Simulation summary

atomic silicon adsorbed on iridium (111) with silicon preadsorbed at 7.8 atoms/nm² (surface cell area 1.03 nm²) was studied in rev-vdW-DF2 (remark: this method missed its lab check on clean surfaces), where its formation energy (reference species: SiH4(g), H2(g)) equals -0.76 eV and its adsorption energy relative to that on the clean surface (positive = destabilized) equals 0.85 eV.

Within RPBE//rev-vdW-DF2, cyclo[C(CH2CH3)CH2CH2CH2CH2] adsorbed on Co(0001) (remark: the same calculation in rev-vdW-DF2 missed its lab check) is found to have a formation energy (reference species: CH4(g), H2(g)) of 7.57 eV.